La2MgCo2 (space group Immm)
functional: DFT (r2SCAN)
plasma frequency ωp: 2.04 eV
root mean square (RMS) electron velocity on the Fermi surface: 2.76 ×10⁵ m/s
resistivity–mean free path product (ρλ): 35.3 ×10⁻¹⁶ Ω m²
smallest intraband plasma frequency: 1.83 eV
plasma frequency along the direction where it is highest: 2.36 eV
ρλ product along the best axis: 27.4 ×10⁻¹⁶ Ω m²

calcium zirconate (space group R3c)
functional: DFT (r2SCAN)
energy separation between the two highest valence bands: 0.00 eV